crystal	space group	system	method	remark	result
α-cristobalite SiO2(101) with 4.9 single silanols per nm²	-	band of the bend of OH bonded to Si (mixed with the motion of the slab's own bonds; Si-O stretch of OH bonded to Si; the higher in wavenumber of 2 such; 3 modes per cell) at the reacting site before the step O-H* + HfBr4 → O-HfBr3* + HBr, 1.6 nm² cell	PBEsol	not checked against measurements; rough, from few k-points	IR intensity per cell summed over both in-plane directions 220 km/mol
(-111) twin boundary in monoclinic HfO2	-	-	r2SCAN	-	shortest Hf-Hf distance 3.26 angstrom; d_min(Hf-O) 1.99 angstrom; shortest O-O distance 2.40 angstrom
the gas-phase dissociation PdCp(NH2)⁻ (rearranged) → Pd(NH2) + Cp⁻	-	-	ωB97M-V//ωB97X-D3(BJ)	not checked against measurements	dissociation energy at 0 K 1.97 eV
thermal Rh ALD (Rh(acac)(cod) + Zn(C2H5)2) on Rh(111)	-	doses: 10 Pa for 2 s then 100 Pa for 10 s, with 5 s purges, acac: acetylacetonate, cod: 1,5-cyclooctadiene	a mean-field microkinetic model on r²SCAN+rVV10//rev-vdW-DF2 (worse than guessing on published processes)	this model missed its lab check; the model has no sink for the precursor's carbon, so any that stays limits growth; the slab's lower magnetic state isn't used; the cycles deposit an excess of the co-reactant's metal, with solid C favoured; the outcome rests on a by-product's vapour pressure, which is very unsure	net growth per cycle of rhodium at a deposition temperature of 300 °C 0.00 atoms/nm²
clean Si(001)-(2×1) apart from the reaction site	-	reaction Cl* + H* → HCl(g) (recombinative desorption) at neighbouring atoms of two dimers in one row (Ge-Cl and Ge-H), 2.36 nm² cell	RPBE//r²SCAN+rVV10	not checked against measurements; a state with two lone dangling bonds may have a lower, spin-polarized form	ΔE_rxn (separated products) 1.03 eV; ΔE_rxn (adsorbed products, before desorption) 1.03 eV; energy of desorption of the gaseous product 0.01 eV
isolated Ru adatom at the B step of Ru(0001) (triangular microfacet) whose edge row has Ti in every third site	-	-	transition-state theory on PBEsol	the same calculation in r2SCAN+rVV10 missed its lab check on barriers; the adatom is metastable, as it's lower once it enters or rearranges the surface; functionals disagree on its spin; the added element's arrangement is assumed	terrace site-to-site jump frequency per path at 25 °C 0.17 s⁻¹; terrace site-to-site jump frequency per path at 100 °C 83 s⁻¹; terrace site-to-site jump frequency per path at 250 °C 93000 s⁻¹; terrace site-to-site jump frequency per path at 400 °C 4.6e+06 s⁻¹
gas-phase dissociative ionization e⁻ + Nb(NtBu)(NEt2)3 → Nb(NtBu)(NEt2)2 + NEt2⁺ (rearranged) + 2 e⁻	-	-	PBE0-D3(BJ)//ωB97X-D3(BJ)	not checked against measurements	reaction threshold energy from thermochemistry at 0 K 8.64 eV
a-InGaZnO4 obtained at a quenching rate of 3 K ps⁻¹	-	O atom (bonded to 4 In; 3.49 Å from the defect) at interstitial H (charge -1; as a hydroxyl; nearest metals Zn at 2.3 Å, Zn at 2.6 Å, Zn at 2.6 Å, In at 2.7 Å and Zn at 2.9 Å)	LAK on r²SCAN geometries	such values missed their lab check; a learned potential made the glass; metals trap two of the electrons, and in HSE06 such forms are almost never as stable as charge +1; includes a lasting rearrangement of the glass	¹⁷O quadrupolar coupling constant C_Q 2.64 MHz
parallel bilayer GaSe sliding from the AbbA BccB to the AbbA CaaC configuration	-	sites lettered from the bottom, anions in capitals	optB86b-vdW	not checked against measurements	lattice constant (fixed at the monolayer value) 3.773 angstrom; change in the potential step ΔV = V(vacuum above) − V(vacuum below) 48.6 mV; 2D switchable OOP polarization (half the absolute change in dipole moment per area) 0.215 pC/m; single-layer 2D elastic constant C11 73.6 N/m; single-layer 2D elastic constant C12 16.7 N/m
Co	P63/mmc, hexagonal	(0001) cleavage through a layer of substitutional Ag on Co sites, 4.78 Ag per nm² or 1 per 4 primitive cells of the plane, neutral cell, cut between atomic planes 1.98 Å apart	PBEsol	-	largest local moment μ_max for a cleavage gap opened by 2.2 Å without relaxation 1.76 μB; largest site magnetic moment with the two halves moved rigidly far apart 1.76 μB
gaseous Sb(iPr)Cl2	-	name: dichloro(isopropyl)antimony	binary-encounter-Bethe (BEB) theory on Hartree-Fock orbitals with an ωB97M-V threshold	not checked against measurements	electron-impact TICS at 10 eV 0.159 Å²; electron-impact TICS at 12 eV 0.597 Å²; electron-impact TICS at 15 eV 2.48 Å²; electron-impact TICS at 20 eV 6.79 Å²; electron-impact TICS at 30 eV 12.7 Å²; electron-impact TICS at 50 eV 17.4 Å²
anatase TiO2 co-doped with 1 Ca on Ti and 2 F on O sites per 16 formula units	-	lowest arrangement found, stress-free, space group P-4m2, the ideal anatase cell's axes a ≤ b, single domain at 0 K and fixed strain	PBEsol	the same calculation in r2SCAN+rVV10 missed its lab check	mean static relative permittivity 43.7; a-axis static dielectric constant 52.5; static κ along the b axis 52.5; static dielectric tensor component ε_cc 26.1
cubic In2O3	-	Cu dopant on an In site (Cu_In), charge 0, spin 1, on the In site with 6 O at a mean 2.18 Å, about S6 symmetry, nucleus: O with 4 In at 2.14 to 2.21 Å, 4.52 Å from the atom with the most spin, mean of 6 alike	r²SCAN on HSE06 geometries	in a test radical the isotropic part was over 25% off the all-electron value	a_iso(¹⁷O) -0.97 MHz; ¹⁷O axial hyperfine parameter b with A∥ = a + 2b -0.95 MHz
interstitial C at the asymmetric 33.6° grain boundary (-2 -13 5)/(-3 -3 2) (Σ33) in bcc Mo	-	site ranked 56 of 76 from the most stable by a learned potential, 0.72 solute atoms per nm²	r2SCAN	-	nearest-neighbor C-Mo distance (shortest) 1.97 angstrom; Bader charge of the C solute -1.46 e; Voronoi cell volume of the C solute 10.7 Å³
gas-phase reaction SnCl(NH2)3 → SnCl(NH2)2 + NH2	-	-	a collision-limit estimate on PBE0-D3(BJ)	not checked against measurements	common logarithm of an upper bound on the high-pressure-limit rate constant in s⁻¹ at 200 °C -13.0; common logarithm of an upper bound on the high-pressure-limit rate constant in s⁻¹ at 300 °C -7.5; common logarithm of an upper bound on the high-pressure-limit rate constant in s⁻¹ at 400 °C -3.6
B on P's site in free-standing monolayer phosphorene	-	-	HSE06	a charge is only barely stable; such values missed their lab check	charge-state transition level (0/-1) referenced to the VBM 1.52 eV; charge-state transition level (0/-1) under the CBM 0.07 eV; defect level ε(0/-1) with respect to the vacuum level -3.94 eV